{"formula": "interstitial Si near the interface of Si4O5N2 on Si(001)", "case": "1.6 Å into the Si from interface 1, bonded to 5 Si at charge +2, bonded to 4 Si at charge -1", "xc": "HSE06", "remark": "one site in one model; the defect moves or rebonds away from this site", "total spin magnetization in charge state +1 [μ_B]": 1, "Si–Si bond length, the shortest bond of the Si atom, in charge state +1 [Å]": 2.382, "atomic charge of Si in the intrinsic atomic orbital basis, charge state +1 [e]": 0.05, "Hirshfeld spin on the main spin-bearing atom, Si, q = +1 [μ_B]": 0.38}
{"formula": "oxygen interstitial near the heterointerface of an amorphous HfO₂ film on amorphous InGa₃Zn₂O₈", "case": "6.3 Å into the amorphous InGa3Zn2O8 from interface 1, bonded to 1 Ga + 1 O at charge +1, bonded to 1 Ga + 1 In + 2 Zn at charge -2", "xc": "HSE06", "remark": "one site in one model", "total spin magnetization in charge state 0 [μ_B]": 0.00, "O–O bond length, the shortest bond of the O atom, in charge state 0 [Å]": 1.441, "atomic charge of O in the intrinsic atomic orbital basis, charge state 0 [e]": -0.54}
{"formula": "oxygen vacancy with an added hydrogen atom near the interface of amorphous SiO₂ deposited on monolayer MoS₂", "case": "1.8 Å deep in a-SiO₂, measured from interface 1", "xc": "HSE06+D3(BJ)", "remark": "one site in one model", "total spin magnetization in charge state 0 [μ_B]": 1, "shortest bond length of the H atom, to Si, charge state 0 [Å]": 1.467, "atomic charge of H in the intrinsic atomic orbital basis, charge state 0 [e]": -0.18, "Hirshfeld spin on the main spin-bearing atom, Si, q = 0 [μ_B]": 0.59}
{"formula": "an As dangling bond (backed by one As, one Ga and one In) with added NH2 near the interface of Al2O3 on As-terminated In0.5Ga0.5As(001)", "case": "1.3 Å into the In0.5Ga0.5As from interface 2, the lower As-terminated (001) face of In0.5Ga0.5As against Al2O3", "xc": "HSE06", "remark": "one site in one model; the passivant also bonds to other atoms; the defect moves or rebonds away from this site; its depth differs with its charge", "total spin magnetization in charge state -1 [μ_B]": 1, "Hirshfeld spin on the main spin-bearing atom, As, q = -1 [μ_B]": 0.53}